First-principles data

BEEF-vdW predicts that Ag2Sr3Zn (P2/m) has a density of electronic states g(E) within roughly 0.4 eV on either side of the Fermi level of 0.760 states/eV per atom.

HSE06 hybrid DFT gives ordered Cd0.4Hg0.4Zn0.2Te (Cm) a calculated minimum vertical band gap of 0.888 eV and a hole effective mass (harmonic mean over directions) of 0.167 m_0.

r²SCAN+rVV10 predicts that copper monofluoride (I4/mmm) has a crystallographic density D_x of 6.002 g/cc, a mean NN distance of 2.142 Å, a length of lattice vector a of 3.001 Å, a c of 10.14 Å and an average distance from the Cu site to its first coordination shell of 2.142 Å.

DFT (PBEsol) predicts that NiSi2P3 (Imm2) has a frequency of the lowest Γ-point optical mode (negative values denote imaginary frequencies) of 130.9 1/cm.

SCAN gives Hf2ZrInC (P4/mmm) a ΔH_f of -0.62 eV per atom.

HISS predicts that AuFe4Zr (F-43m) has an average volume per atom of 14.9 Å3/atom.

vdW-DF-cx gives LiAgGa2Se3Te (P1) a ΔH_f of -0.58 eV per atom.

r2SCAN meta-GGA gives Al4As3InNP (Cm) (with the lattice vectors of Al4GaNPAs3) a calculated band gap of 1.30 eV.